According to GGA-PBEsol, a neutral aluminum antisite on the yttrium site (AlY) in AlGaNi₈Y₂ [No. 65] (36-atom simulation cell) has a mean outward shift of the defect site's first shell of neighbours of -0.058 Å and a largest shift of a host atom of 0.240 Å. According to LDA, a neutral zinc vacancy defect (VZn) in Zn₂SiO₄ phase II (28-atom simulation cell) (remark: doubtful) has a net spin moment of the cell of 2 μB. According to GGA-PBEsol, aluminum at the tin position (AlSn) in SnMoSi [No. 153] (11.1% Al doping) has a theoretical gap between filled and empty levels of 0.000 eV. According to LDA, AsSbSTe₂ [No. 12] has a volume of 26 Å³ per atom. According to LDA, a two-dimensional (2D) nanosheet of CrSiTe₃ [No. 148] (2 ML) has a largest spin moment on one atom of 3.499 μB. According to GGA-PBE, GaInAsSb [No. 160] has a lattice constant a of 4.386 Å and a lattice constant c of 21.52 Å. According to GGA-PBE, tin at the aluminum position (SnAl) in AlIn₂As₃ [No. 156] (1 out of 4) has a lattice constant a of 4.319 Å, a lattice constant c of 10.50 Å, a mean distance from the doped site to its 4 nearest neighbours of 2.744 Å and a change in volume per atom of 2.961 %. At the LDA level, a neutral As vacancy in MoAs2 [I4/mmm] (27-atom cell) shows a density of states within about 0.4 eV of the Fermi level of 0.580 states/eV per atom.